Simulation summary

Within PBEsol, PbSnSi2Ge4 (Fmm2) is found to have a mean interatomic distance between lead and its 4 nearest neighbouring atoms of 2.649 Å.

PbSiGe6 (Amm2) was studied in r2SCAN, where its mean interatomic distance between lead and its 4 nearest neighbouring atoms equals 2.626 Å.

Ge2PbSiN4O2 (P1) was studied in PBEsol, where its mean interatomic distance between lead and its 4 nearest neighbouring atoms equals 2.117 Å.

PbSnGe2 (Pm) was studied in r2SCAN, where its mean interatomic distance between lead and its 4 nearest neighbouring atoms equals 2.819 Å.

Within PBE, PbSnSi4Ge6 (C222) is found to have a mean interatomic distance between lead and its 4 nearest neighbouring atoms of 2.691 Å.

Within PBEsol, Pb3SnGe4Si4 (P1) is found to have a mean interatomic distance between lead and its 4 nearest neighbouring atoms of 2.905 Å.

PbBaF2ClI (Pm) was studied in PBEsol, where its mean interatomic distance between lead and its 4 nearest neighbouring atoms equals 2.555 Å.